Computed values

* (110)-oriented CuInPd4 surface in #12, thickness t = 10.4 Å: HSE calculated band gap 0.00 eV